r2SCAN predicts that Au2PbP2 (Cmcm) (r2SCAN structure, axes a < c < b) has an average Fermi velocity of 8.27 ×10⁵ m/s.